Computed values

Within DFT-r2SCAN, Sr₂Pt₂Zn₁₅ [No. 166] is found to have an interband ε2 (3 eV) of 11 and an interband ε2 (5 eV) of 5.0. Within DFT-r2SCAN, MgFeCo2C [C2/m] is found to have a largest spin moment within a sphere of 2.13 μB. Within DFT-r2SCAN, CaPdZn [No. 189] is found to have a quadrupole coupling size (Zn) of 5.47 MHz and a highest NQR line (Zn) of 1.47 MHz. Within DFT-r2SCAN, Ag7Al3 [Pmm2] is found to have an absorption of a small sphere in water (400 to 700 nm) of 10 μm²/μm³ and an absorption of a small sphere in water (700 to 1350 nm) of 2.3 μm²/μm³. Within DFT-r2SCAN, Mg₂Al [No. 63] is found to have an electrons per atom (filled shells, Al 3p) of 3.2 and a band centre from the Fermi level (filled shells, Al 3p) of -2.94 eV. Within DFT-r2SCAN, MgAu2ZnGa [P3m1] is found to have a mean Bader basin volume (Mg) of 6.1 Å³, a mean Bader basin volume (Au) of 26.6 Å³, a mean Bader basin volume (Zn) of 15.0 Å³ and a mean Bader basin volume (Ga) of 16.7 Å³. Within DFT-r2SCAN, Tl₂Cu₃PdF₁₂ [No. 5] is found to have a hole mass (along c) of 2.0 m_e. Within DFT-r2SCAN, Ag₅Au₂Zn₁₂ [No. 12] is found to have an energy of formation of -0.06 eV/atom. Within DFT-HSE06, FeTi₂(PO₄)₃ [No. 167] is found to have a calculated least direct gap of 0.51 eV. Within r2SCAN+rVV10, C₁₃H₁₄Cl₂N₂Zn [No. 11] is found to have an electrons per atom (filled shells, C 2p) of 2.9, a band centre from the valence band top (filled shells, C 2p) of -4.10 eV, an electrons per atom (filled shells, Cl 3p) of 5.7 and a band centre from the valence band top (filled shells, Cl 3p) of -0.55 eV. Within DFT-r2SCAN, CrRu₃ [No. 44] is found to have a volume of 13.4 Å³/atom. Within DFT-r2SCAN, Hf₃Cu₄Si₆ [No. 139] (remark: metallic, and in good metals electrons carry most of the heat) is found to have a bulk over shear modulus of 1.57, a longitudinal sound speed of 5.70 km/s, a transverse sound speed of 3.35 km/s, a mean sound speed of 3.71 km/s, a Debye temperature of 452 K and a minimum lattice thermal conductivity of 1.2 W/(m K).